Simulation summary

| Crystal | Symmetry | Theory | Formation enthalpy [eV atom⁻¹] |
|---|---|---|---|
| Cd2I3Cl3 | C2 | DFT (PBEsol) | -0.76 |
| SnSeTe | P63mc | r²SCAN+rVV10 | -0.26 |